First-principles data

Calculations on Ca3YB24 (space group Cmmm, #65) with DFT (r2SCAN) yield a reflectance at 450 nm of 31 %, a reflectance at 550 nm of 25 %, a reflectance at 633 nm of 21 % and a reflectance at 650 nm of 20 %.
With DFT (r2SCAN), we obtain for CaCu3Ir4O12 (space group Im-3, #204) a reflectance at 450 nm of 30 %, a reflectance at 550 nm of 24 %, a reflectance at 633 nm of 24 % and a reflectance at 650 nm of 23 %.
With DFT (r2SCAN), we obtain for SrScGa2Al2 (space group P-3m1) a reflectance at 450 nm of 49 %, a reflectance at 550 nm of 48 %, a reflectance at 633 nm of 52 % and a reflectance at 650 nm of 52 %.
Calculations on Cu2AsSeS2 (space group Cmc2_1, #36) with DFT (r2SCAN) yield a reflectance at 450 nm of 34 %, a reflectance at 550 nm of 31 %, a reflectance at 633 nm of 24 % and a reflectance at 650 nm of 23 %.
Calculations on Ti2Zn2Ga (space group Cmmm, #65) with DFT (r2SCAN) yield a reflectance at 450 nm of 50 %, a reflectance at 550 nm of 51 %, a reflectance at 633 nm of 57 % and a reflectance at 650 nm of 58 %.
With DFT (r2SCAN), we obtain for Pd2MnIn (space group Fm-3m, #225) a reflectance at 450 nm of 41 %, a reflectance at 550 nm of 45 %, a reflectance at 633 nm of 55 % and a reflectance at 650 nm of 59 %.
With DFT (r2SCAN), we obtain for Ca2Pt2Ga (space group Immm) a reflectance at 450 nm of 42 %, a reflectance at 550 nm of 51 %, a reflectance at 633 nm of 49 % and a reflectance at 650 nm of 49 %.
Calculations on SrCu2Zn4 (space group I4/mmm) with DFT (r2SCAN) yield a reflectance at 450 nm of 53 %, a reflectance at 550 nm of 53 %, a reflectance at 633 nm of 56 % and a reflectance at 650 nm of 57 %.
With DFT (r2SCAN), we obtain for hcp technetium a reflectance at 450 nm of 64 %, a reflectance at 550 nm of 64 %, a reflectance at 633 nm of 66 % and a reflectance at 650 nm of 66 %.
With DFT (r2SCAN), we obtain for Nb4AuZnC2 (space group P-6m2, #187) a reflectance at 450 nm of 50 %, a reflectance at 550 nm of 50 %, a reflectance at 633 nm of 52 % and a reflectance at 650 nm of 51 %.
With DFT (r2SCAN), we obtain for Sr2PdSn3 (space group Cm) a reflectance at 450 nm of 52 %, a reflectance at 550 nm of 54 %, a reflectance at 633 nm of 52 % and a reflectance at 650 nm of 52 %.
Calculations on Ca2ScNi7P3 (space group I-4m2, #119) with DFT (r2SCAN) yield a reflectance at 450 nm of 48 %, a reflectance at 550 nm of 49 %, a reflectance at 633 nm of 54 % and a reflectance at 650 nm of 56 %.
With DFT (r2SCAN), we obtain for Sr4Zn6F19 (space group I23, #197) a reflectance at 450 nm of 3 %, a reflectance at 550 nm of 1 %, a reflectance at 633 nm of 0.0 % and a reflectance at 650 nm of 0.0 %.
With DFT (r2SCAN), we obtain for La2Ni2Ge2C (space group C2/m, #12) a reflectance at 450 nm of 41 %, a reflectance at 550 nm of 49 %, a reflectance at 633 nm of 47 % and a reflectance at 650 nm of 47 %.
With DFT (r2SCAN), we obtain for FeRuRhGa (space group F-43m) a reflectance at 450 nm of 63 %, a reflectance at 550 nm of 55 %, a reflectance at 633 nm of 58 % and a reflectance at 650 nm of 58 %.
With r2SCAN+rVV10, we obtain for La2AuTe (space group Cmcm) a reflectance at 450 nm of 22 %, a reflectance at 550 nm of 29 %, a reflectance at 633 nm of 41 % and a reflectance at 650 nm of 43 %.
With DFT (r2SCAN), we obtain for TiNbRhAu (space group P4mm) a reflectance at 450 nm of 53 %, a reflectance at 550 nm of 58 %, a reflectance at 633 nm of 61 % and a reflectance at 650 nm of 61 %.
With DFT (r2SCAN), we obtain for Ta3Nb2W (space group P2_1/m, #11) a reflectance at 450 nm of 50 %, a reflectance at 550 nm of 49 %, a reflectance at 633 nm of 51 % and a reflectance at 650 nm of 52 %.
With DFT (r2SCAN), we obtain for PtInSb (space group F-43m, #216) a reflectance at 450 nm of 57 %, a reflectance at 550 nm of 49 %, a reflectance at 633 nm of 43 % and a reflectance at 650 nm of 42 %.
Calculations on LaZnGeF (space group P4/nmm, #129) with DFT (r2SCAN) yield a reflectance at 450 nm of 48 %, a reflectance at 550 nm of 49 %, a reflectance at 633 nm of 44 % and a reflectance at 650 nm of 43 %.
Calculations on Sr5Au4Sn (space group P4/mmm, #123) with DFT (r2SCAN) yield a reflectance at 450 nm of 24 %, a reflectance at 550 nm of 48 %, a reflectance at 633 nm of 62 % and a reflectance at 650 nm of 65 %.
Calculations on CaIn4 (space group Imma, #74) with DFT (r2SCAN) yield a reflectance at 450 nm of 78 %, a reflectance at 550 nm of 80 %, a reflectance at 633 nm of 82 % and a reflectance at 650 nm of 82 %.
Calculations on Mg6AgSn (space group P4/mmm, #123) with DFT (r2SCAN) yield a reflectance at 450 nm of 76 %, a reflectance at 550 nm of 76 %, a reflectance at 633 nm of 78 % and a reflectance at 650 nm of 79 %.
Calculations on La3Ni3Sb4 (space group I-43d) with DFT (r2SCAN) yield a reflectance at 450 nm of 46 %, a reflectance at 550 nm of 41 %, a reflectance at 633 nm of 42 % and a reflectance at 650 nm of 42 %.
With DFT (r2SCAN), we obtain for LaFeBN (space group P4/nmm, #129) a reflectance at 450 nm of 40 %, a reflectance at 550 nm of 46 %, a reflectance at 633 nm of 43 % and a reflectance at 650 nm of 41 %.
Calculations on SrCoIrP2 (space group I-4m2) with DFT (r2SCAN) yield a reflectance at 450 nm of 37 %, a reflectance at 550 nm of 40 %, a reflectance at 633 nm of 47 % and a reflectance at 650 nm of 47 %.
With DFT (r2SCAN), we obtain for Ta2IrPd6 (space group C2/m, #12) a reflectance at 450 nm of 56 %, a reflectance at 550 nm of 55 %, a reflectance at 633 nm of 57 % and a reflectance at 650 nm of 57 %.
Calculations on Ag7Al3 (space group Pmm2) with DFT (r2SCAN) yield a reflectance at 450 nm of 80 %, a reflectance at 550 nm of 79 %, a reflectance at 633 nm of 80 % and a reflectance at 650 nm of 79 %.
Calculations on Ti6PtSb2 (space group P-62m, #189) with DFT (r2SCAN) yield a reflectance at 450 nm of 49 %, a reflectance at 550 nm of 51 %, a reflectance at 633 nm of 57 % and a reflectance at 650 nm of 58 %.
Calculations on LaCuAu4In2 (space group R-3m, #166) with DFT (r2SCAN) yield a reflectance at 450 nm of 56 %, a reflectance at 550 nm of 65 %, a reflectance at 633 nm of 64 % and a reflectance at 650 nm of 66 %.
With DFT (r2SCAN), we obtain for Mg2ZrGa (space group P4/mmm) a reflectance at 450 nm of 48 %, a reflectance at 550 nm of 50 %, a reflectance at 633 nm of 51 % and a reflectance at 650 nm of 52 %.
With DFT (r2SCAN), we obtain for Eu2Ge (space group Pnma, #62) a reflectance at 450 nm of 46 %, a reflectance at 550 nm of 46 %, a reflectance at 633 nm of 43 % and a reflectance at 650 nm of 43 %.